Computed values

gas-phase reaction InCl2(StBu) → InCl2(SH) + Me2C=CH2 / PBE0-D3(BJ) / absolute value of the TS imaginary frequency 703 cm^-1 / C-H distance of the breaking bond at the TS 1.165 Å / S-C distance of the breaking bond at the TS 3.057 Å / forming S-H bond length in the transition state 2.158 Å
gas-phase reaction Ga(NMe2)3 + H2O → Ga(NMe2)2(OH) + HNMe2 / PBE0-D3(BJ) / absolute value of the TS imaginary frequency 838 cm^-1 / O-H distance of the breaking bond at the TS 1.143 Å / Ga-N distance of the breaking bond at the TS 1.965 Å / forming N-H bond length in the transition state 1.396 Å / forming Ga-O bond length in the transition state 2.073 Å
gas-phase reaction AsH2(OH) → AsH + H2O / PBE0-D3(BJ) / absolute value of the TS imaginary frequency 1505 cm^-1 / As-H distance of the breaking bond at the TS 1.660 Å / As-O distance of the breaking bond at the TS 2.054 Å / forming O-H bond length in the transition state 1.273 Å
gas-phase reaction SiCl4 + H2S → SiCl3(SH) + HCl / PBE0-D3(BJ) / absolute value of the TS imaginary frequency 488 cm^-1 / S-H distance of the breaking bond at the TS 1.485 Å / Si-Cl distance of the breaking bond at the TS 2.487 Å / forming Cl-H bond length in the transition state 1.722 Å / forming Si-S bond length in the transition state 2.290 Å
gas-phase reaction SiBr3N(CH3)2 → CH3NCH2 + SiHBr3 / PBE0-D3(BJ) / transition-state imaginary frequency, given as a positive number 829 cm^-1 / length of the breaking C-H bond in the transition state 1.824 Å / length of the breaking Si-N bond in the transition state 1.812 Å / Si-H bond length in the transition state (forming bond) 1.626 Å
the gas-phase reaction MgCp2 + NH3 → MgCp(NH2) + CpH / PBE0-D3(BJ) / absolute value of the TS imaginary frequency 240 cm^-1 / N-H distance of the breaking bond at the TS 1.765 Å / Mg-C distance of the breaking bond at the TS 3.298 Å / forming C-H bond length in the transition state 1.179 Å / forming Mg-N bond length in the transition state 1.969 Å
gas-phase reaction MoF4 + NH3 → MoF3(NH2) + HF / PBE0-D3(BJ) / absolute value of the TS imaginary frequency 71 cm^-1 / N-H distance of the breaking bond at the TS 1.706 Å / Mo-F distance of the breaking bond at the TS 3.057 Å / forming F-H bond length in the transition state 0.954 Å / forming Mo-N bond length in the transition state 1.975 Å
the gas-phase reaction SiH3(NiPr2) + HF → SiH3F + HNiPr2 / PBE0-D3(BJ) / absolute value of the TS imaginary frequency 412 cm^-1 / F-H distance of the breaking bond at the TS 1.280 Å / Si-N distance of the breaking bond at the TS 1.842 Å / forming N-H bond length in the transition state 1.153 Å / forming Si-F bond length in the transition state 2.280 Å
the gas-phase reaction GaCl2(NHtBu) → GaCl2(NH2) + Me2C=CH2 / PBE0-D3(BJ) / absolute value of the TS imaginary frequency 1498 cm^-1 / C-H distance of the breaking bond at the TS 1.248 Å / N-C distance of the breaking bond at the TS 2.297 Å / forming N-H bond length in the transition state 1.527 Å
gas-phase reaction SiMe3(vinyl) → SiHMe3 + C2H2 / PBE0-D3(BJ) / absolute value of the TS imaginary frequency 585 cm^-1 / C-H distance of the breaking bond at the TS 1.281 Å / Si-C distance of the breaking bond at the TS 3.088 Å / forming Si-H bond length in the transition state 1.677 Å
gas-phase reaction BH3 + NH3 → BH2(NH2) + H2 / PBE0-D3(BJ) / absolute value of the TS imaginary frequency 1352 cm^-1 / N-H distance of the breaking bond at the TS 1.381 Å / B-H distance of the breaking bond at the TS 1.357 Å / H-H distance of the forming bond at the TS 0.992 Å / forming B-N bond length in the transition state 1.571 Å
gas-phase reaction TaBr5 + H2 → TaHBr4 + HBr / PBE0-D3(BJ) / absolute value of the TS imaginary frequency 72 cm^-1 / H···H separation in the TS geometry for the bond undergoing cleavage 1.272 Å / Ta-Br distance of the breaking bond at the TS 3.184 Å / forming Br-H bond length in the transition state 1.512 Å / forming Ta-H bond length in the transition state 1.782 Å
gas-phase reaction Zn(iBu)Cl → ZnHCl + Me2C=CH2 / PBE0-D3(BJ) / absolute value of the TS imaginary frequency 795 cm^-1 / C-H distance of the breaking bond at the TS 1.688 Å / Zn-C distance of the breaking bond at the TS 2.045 Å / forming Zn-H bond length in the transition state 1.666 Å
the gas-phase reaction Ta(NtBu)(NEt2)3 + SiH4 → Ta(NtBu)H(NEt2)2 + SiH3(NEt2) / ωB97M-V / absolute value of the TS imaginary frequency 206 cm^-1 / Si-H distance of the breaking bond at the TS 1.620 Å / Ta-N distance of the breaking bond at the TS 2.183 Å / forming Ta-H bond length in the transition state 2.031 Å / forming N-Si bond length in the transition state 2.003 Å
gas-phase reaction ZrCp2(NMe2)2 → ZrCp2H(NMe2) + MeN=CH2 / PBE0-D3(BJ) / absolute value of the TS imaginary frequency 142 cm^-1 / C-H distance of the breaking bond at the TS 1.914 Å / Zr-N distance of the breaking bond at the TS 2.938 Å / forming Zr-H bond length in the transition state 1.864 Å
the gas-phase reaction Si2Cl6 + NH3 → Si(SiCl3)Cl2(NH2) + HCl / PBE0-D3(BJ) / absolute value of the TS imaginary frequency 120 cm^-1 / N-H distance of the breaking bond at the TS 1.171 Å / Si-Cl distance of the breaking bond at the TS 3.149 Å / forming Cl-H bond length in the transition state 1.663 Å / forming Si-N bond length in the transition state 1.812 Å
gas-phase reaction Ga(NiPr2)3 → GaH(NiPr2)2 + iPrN=CMe2 / PBE0-D3(BJ) / absolute value of the TS imaginary frequency 659 cm^-1 / C-H distance of the breaking bond at the TS 1.679 Å / Ga-N distance of the breaking bond at the TS 2.066 Å / forming Ga-H bond length in the transition state 1.704 Å
gas-phase reaction MoCpEt(CO)3 + NH3 → MoEt(NH2)(CO)3 + CpH / PBE0-D3(BJ) / absolute value of the TS imaginary frequency 761 cm^-1 / N-H distance of the breaking bond at the TS 1.547 Å / Mo-C distance of the breaking bond at the TS 3.524 Å / forming C-H bond length in the transition state 1.253 Å / forming Mo-N bond length in the transition state 2.130 Å
gas-phase reaction PEt3 → PHEt2 + C2H4 / PBE0-D3(BJ) / absolute value of the TS imaginary frequency 1259 cm^-1 / C-H distance of the breaking bond at the TS 1.692 Å / P-C distance of the breaking bond at the TS 2.143 Å / forming P-H bond length in the transition state 1.561 Å
gas-phase reaction BCl2(NEt2) → BHCl2 + EtN=CHMe / PBE0-D3(BJ) / absolute value of the TS imaginary frequency 446 cm^-1 / C-H distance of the breaking bond at the TS 1.861 Å / B-N distance of the breaking bond at the TS 1.615 Å / forming B-H bond length in the transition state 1.250 Å
gas-phase reaction Rh(EtCp)(cod) + NH3 → Rh(NH2)(cod) + EtCpH, cod: 1,5-cyclooctadiene / PBE0-D3(BJ) / absolute value of the TS imaginary frequency 328 cm^-1 / N-H distance of the breaking bond at the TS 1.725 Å / Rh-C distance of the breaking bond at the TS 3.349 Å / forming C-H bond length in the transition state 1.169 Å / forming Rh-N bond length in the transition state 2.036 Å
the gas-phase reaction Ta(NEtMe)5 + HF → TaF(NEtMe)4 + HNEtMe / PBE0-D3(BJ) / absolute value of the TS imaginary frequency 207 cm^-1 / F-H distance of the breaking bond at the TS 1.182 Å / Ta-N distance of the breaking bond at the TS 2.225 Å / forming N-H bond length in the transition state 1.217 Å / forming Ta-F bond length in the transition state 2.948 Å
gas-phase reaction ZnCl(OtBu) → ZnCl(OH) + Me2C=CH2 / PBE0-D3(BJ) / absolute value of the TS imaginary frequency 1628 cm^-1 / C-H distance of the breaking bond at the TS 1.306 Å / O-C distance of the breaking bond at the TS 2.022 Å / forming O-H bond length in the transition state 1.317 Å
the gas-phase reaction RuHF4 → RuF3 + HF / PBE0-D3(BJ) / absolute value of the TS imaginary frequency 1141 cm^-1 / Ru-H distance of the breaking bond at the TS 1.615 Å / Ru-F distance of the breaking bond at the TS 1.951 Å / forming F-H bond length in the transition state 1.407 Å
gas-phase reaction WOF4 + NH3 → WOF3(NH2) + HF / PBE0-D3(BJ) / absolute value of the TS imaginary frequency 321 cm^-1 / N-H distance of the breaking bond at the TS 1.492 Å / W-F distance of the breaking bond at the TS 2.252 Å / forming F-H bond length in the transition state 1.031 Å / forming W-N bond length in the transition state 2.023 Å
the gas-phase reaction Mg(OtBu)2 + H2O → Mg(OH)(OtBu) + tBuOH / PBE0-D3(BJ) / absolute value of the TS imaginary frequency 804 cm^-1 / O-H distance of the breaking bond at the TS 1.184 Å / Mg-O distance of the breaking bond at the TS 1.935 Å / forming O-H bond length in the transition state 1.249 Å / forming Mg-O bond length in the transition state 1.963 Å
gas-phase reaction SiMe2(NMe2)2 + H2O → SiMe2(NMe2)(OH) + HNMe2 / PBE0-D3(BJ) / absolute value of the TS imaginary frequency 575 cm^-1 / O-H distance of the breaking bond at the TS 1.344 Å / Si-N distance of the breaking bond at the TS 1.908 Å / forming N-H bond length in the transition state 1.151 Å / forming Si-O bond length in the transition state 2.214 Å
gas-phase reaction Zr(NMe2)4 + H2S → Zr(NMe2)3(SH) + HNMe2 / PBE0-D3(BJ) / absolute value of the TS imaginary frequency 397 cm^-1 / S-H distance of the breaking bond at the TS 1.491 Å / Zr-N distance of the breaking bond at the TS 2.140 Å / forming N-H bond length in the transition state 1.551 Å / forming Zr-S bond length in the transition state 3.102 Å
gas-phase reaction SiH3(NEt2) → SiH(NEt2) + H2 / PBE0-D3(BJ) / absolute value of the TS imaginary frequency 1222 cm^-1 / shortest Si-H distance in the transition state (breaking bond) 1.524 Å / longest Si-H distance in the transition state (breaking bond) 1.685 Å / H-H distance of the forming bond at the TS 1.163 Å
the gas-phase reaction GaH2(iPr) → GaH + C3H8 / PBE0-D3(BJ) / absolute value of the TS imaginary frequency 763 cm^-1 / Ga-H distance of the breaking bond at the TS 1.552 Å / Ga-C distance of the breaking bond at the TS 2.434 Å / forming C-H bond length in the transition state 1.983 Å
the gas-phase reaction Mg(OEt)2 + NH3 → Mg(NH2)(OEt) + EtOH / PBE0-D3(BJ) / absolute value of the TS imaginary frequency 284 cm^-1 / N-H distance of the breaking bond at the TS 1.519 Å / Mg-O distance of the breaking bond at the TS 1.977 Å / forming O-H bond length in the transition state 1.079 Å / forming Mg-N bond length in the transition state 2.010 Å
gas-phase reaction ZrCl4 + NH3 → ZrCl3(NH2) + HCl / PBE0-D3(BJ) / absolute value of the TS imaginary frequency 79 cm^-1 / N-H distance of the breaking bond at the TS 1.723 Å / Zr-Cl distance of the breaking bond at the TS 3.202 Å / forming Cl-H bond length in the transition state 1.348 Å / forming Zr-N bond length in the transition state 2.056 Å